Computed values

Formula, Space group, Functional, E_form [eV atom⁻¹], measured
type-I clathrate Ba4Cu3Ge20, -, SCAN, -0.3, -
BaAg2SnS4, I222, GGA-PBE, -0.8, -
Nd2 Te3, #62, r2SCAN meta-GGA, -1.7, Nd2 Te3 (phase not stated): formation enthalpy = -190 kcal/mol (298 K)
full-Heusler LiPd2Ge, -, RPBE, -0.6, -
akimotoite (MgSiO3), #148, optB86b-vdW, -2.9, "formation enthalpy = -1486.6 kJ/mol (ilmenite, 298.15 K)"
H1 K1 O1, #14, r2SCAN+D4, -1.5, H1 K1 O1 (P21/m): formation enthalpy = -424.8 kJ/mol (298 K)
I3 Pb1 Tl1, #63, r2SCAN+D3, -0.8, -
CeRu2Si2, I4/mmm, BEEF-vdW, -0.9, -